Calculations on the (100) surface of rubidium tetrachlorochromate(II) (Rb<sub>2</sub>CrCl<sub>4</sub>) (#139) (7.4 Å film) with PBEsol+DMFT yield a largest lasting moment of a d shell in the paramagnet of 3.957 μB and a largest instantaneous moment of a d shell of 4.006 μB.
With PBEsol+DMFT, we obtain for NiPtCo<sub>2</sub> (#123) a largest lasting moment of a d shell in the paramagnet of 1.201 μB and a largest instantaneous moment of a d shell of 1.750 μB.
Calculations on the MoTa<sub>5</sub>(10-10) surface (#164) (4.0 Å film) with PBEsol+DMFT yield a largest lasting moment of a d shell in the paramagnet of 0.204 μB, a largest instantaneous moment of a d shell of 1.758 μB and a mass enhancement of the quasiparticles of 1.035.
With PBEsol+DMFT, we obtain for AlCoRu (#216) a largest lasting moment of a d shell in the paramagnet of 1.123 μB and a largest instantaneous moment of a d shell of 1.755 μB.
With PBEsol+DMFT, we obtain for the Ni<sub>4</sub>Pt<sub>2</sub>Co(100) surface (#12) (8.4 Å film) a largest lasting moment of a d shell in the paramagnet of 1.667 μB, a largest instantaneous moment of a d shell of 1.930 μB and a mass enhancement of the quasiparticles of 3.642.
With PBEsol+DMFT, we obtain for CuNi<sub>4</sub>Pt<sub>5</sub> (#123) a largest lasting moment of a d shell in the paramagnet of 0.363 μB, a largest instantaneous moment of a d shell of 1.069 μB and a mass enhancement of the quasiparticles of 1.578.
Calculations on Mo<sub>3</sub>Ta<sub>2</sub> (#166) with PBEsol+DMFT yield a largest lasting moment of a d shell in the paramagnet of 0.091 μB and a largest instantaneous moment of a d shell of 1.740 μB.
With PBEsol+DMFT, we obtain for a neutral S vacancy (next to 3 Cr) in TaCr3S8 (R-3m) (24-atom cell) a largest lasting moment of a d shell in the paramagnet of 2.775 μB and a largest instantaneous moment of a d shell of 3.116 μB.